At the DFT-PBE level, CoAsP (P2$_1$, monoclinic) (biaxially strained by -2.4% in the (001) plane) (remark: doubtful) shows a lattice strain perpendicular to the (001) planes of 1.486 %.
According to DFT-r2SCAN, fresnoite (Ba$_2$TiSi$_2$O$_8$) (biaxially strained by +3% in the (001) plane) has a lattice strain perpendicular to the (001) planes of -3.025 %.
According to DFT-PBE, MoWO$_6$ (P4/mmm, tetragonal) (biaxially strained by +1% in the (001) plane) has a lattice strain perpendicular to the (001) planes of -0.151 %.
At the DFT-PBE level, NaLiCl$_2$ (P4/mmm, tetragonal) (biaxially strained by -1.5% in the (001) plane) shows a lattice strain perpendicular to the (001) planes of 0.955 %.
At the DFT-PBEsol level, MnFe$_2$Ni$_9$ (P4/mmm, tetragonal) (biaxially strained by -0.5% in the (001) plane) shows a lattice strain perpendicular to the (001) planes of 0.581 %.
According to DFT-PBEsol, Co4FePt3 (I4/mmm) (+1% biaxial strain in the (001) plane) has a lattice strain perpendicular to the (001) planes of -1.207 %.
According to DFT-PBEsol, L10 MnGa (P4/mmm, tetragonal) (biaxially strained by +0.5% in the (001) plane) has a lattice strain perpendicular to the (001) planes of -0.583 %.
At the DFT-r2SCAN level, SnPbSi$_2$Ge$_4$ (I$\bar{4}$, tetragonal) (biaxially strained by +1% in the (001) plane) shows a lattice strain perpendicular to the (001) planes of -0.837 %.
At the DFT-PBE level, kesterite-type Cu$_2$MgSnS$_4$ (biaxially strained by +1% in the (001) plane) shows a lattice strain perpendicular to the (001) planes of -1.272 %.
At the DFT-PBEsol level, V$_2$Al$_5$ (P4/mbm, tetragonal) (biaxially strained by +0.5% in the (001) plane) shows a lattice strain perpendicular to the (001) planes of -0.165 %.
According to DFT-PBE, Hf$_2$ZrTiO$_8$ (I$\bar{4}$2m, tetragonal) (biaxially strained by +2% in the (001) plane) has a lattice strain perpendicular to the (001) planes of -1.148 %.
At the DFT-PBEsol level, Sr$_2$TiMnO$_6$ (P4/mmm, tetragonal) (biaxially strained by +1.6% in the (001) plane) (remark: not the ground state) shows a lattice strain perpendicular to the (001) planes of -0.928 %.